{"formula": "the reaction Ni(tmeda)* → Ni(CH3N(CH3)CH2CHN(CH3)CH3)* + H* on Al/Ni-terminated NiAl(110)", "case": "tmeda: tetramethylethylenediamine", "xc": "rev-vdW-DF2", "remark": "the barrier may be too low, as DFT didn't follow the whole path", "r(C···H) of the scissile bond in the transition structure [Å]": 1.57, "abs(ν_imag) at the TS, rigid slab [cm⁻¹]": 876, "Bader charge on the adsorbate in the transition state (net) [e]": -0.26, "zero-point energy correction to the forward activation energy [eV]": -0.18}
{"formula": "step in which adsorbed CCHCHCHCCH2CH2CO and adsorbed O react to give adsorbed CCHCHCHCCHCH2CO and adsorbed OH on Rh(211)", "xc": "harmonic transition-state theory on RPBE//rev-vdW-DF2", "log10(k_f/s⁻¹) at 200 °C, per site at unit coverages": -5.7, "log10(k_f/s⁻¹) at 300 °C, per site at unit coverages": -2.6, "log10(k_f/s⁻¹) at 400 °C, per site at unit coverages": -0.4, "base-10 logarithm of the per-site reverse rate constant in s⁻¹ at 300 °C and unit coverages": -3.3}
{"formula": "Si2ON2", "sg": "Cmc21", "case": "H on O's site", "xc": "HSE06 hybrid DFT", "shortest H–Si bond length, q = +1 [Å]": 1.70, "off-centre displacement of the H atom at charge +1 [Å]": 0.17, "shortest H–Si bond length, q = -1 [Å]": 1.56, "off-centre displacement of the H atom at charge -1 [Å]": 1.57}
{"formula": "HfO2 in the tetragonal P42/nmc structure with Sb replacing 18.8% of the cations, charge-balanced by vacancies on 4.69% of the O sites", "case": "fully relaxed, single Hf26Sb6O61 SQS", "xc": "r2SCAN+rVV10", "remark": "this method missed its lab check; the tetragonal cell is distorted, and is tetragonal only on average", "relative energy with respect to the ferroelectric Pca2_1 phase [meV per formula unit]": -15.1}
{"formula": "gaseous ZnCl2(PH3)", "case": "name: dichloro(phosphine)zinc", "xc": "ωB97M-V//ωB97X-D3(BJ)", "remark": "DFT may falsely share the charge between the ion's pieces", "change in cation energy upon optimization from the neutral structure to loosely bound fragments [eV]": -0.88}
{"formula": "gas-phase reaction GaF3(NH2Me) → GaF3 + MeNH2", "xc": "a collision-limit estimate on PBE0-D3(BJ)", "remark": "not checked against measurements", "log10(k∞,max/s⁻¹) at 200 °C": -0.5, "log10(k∞,max/s⁻¹) at 300 °C": 2.6, "log10(k∞,max/s⁻¹) at 400 °C": 4.9}
{"formula": "m-HfO2", "case": "Nb_Hf center, charge +1, atom: O with 1 Nb at 1.93 Å and 2 Hf at 2.13 to 2.21 Å, 1.9 Å from the defect", "xc": "r2SCAN meta-GGA", "QTAIM atomic charge of O in the ground state [e]": -1.22, "change in O Bader charge relative to the perfect crystal [e]": 0.07}
{"formula": "L10 PtZn", "sg": "No. 123", "xc": "RPBE + Boltzmann transport", "remark": "the same calculation in r2SCAN missed its lab check", "phonon-limited electrical resistivity along a at 673 K [μΩ·cm]": 9.77, "ρ_c(673 K), phonon-limited [μΩ·cm]": 6.22, "directionally averaged electron-phonon resistivity at 673 K [μΩ·cm]": 8.21}